First-principles data

formula	symmetry	system	functional	remark	binding energy to the dislocation (positive = attractive) for a mid-gap Fermi level, charge state 0 at the core and +1 in the bulk [eV]	dislocation binding energy of the defect with charge +1, positive if attractive [eV]	dislocation binding energy of the defect with charge 0, positive if attractive [eV]
hexagonal silicon carbide	P63mc, No. 186	F substituting for C at an a-type threading edge dislocation (TED), 4H form, slip vector 1/3⟨11-20⟩ on (1-100), line sense along [0001], best core structure found by energy, defect repeat distance along the line 10.1 Å	r2SCAN	this method missed its lab check in Si; may not be converged with the cell's size; a better reconstructed core would probably bind less	5.48	5.06	6.62